Computed values

formula & symmetry & method & remark & E_f [eV/atom] \\
\hline
rock salt HRu & - & hybrid DFT (HSE06) & doubtful: it includes the strain energy of another functional's geometry & 0.12 \\
tetragonal Ge₂Nb₂Ta & P4/mbm & hybrid DFT (HSE06) & doubtful: it includes the strain energy of another functional's geometry & -0.53 \\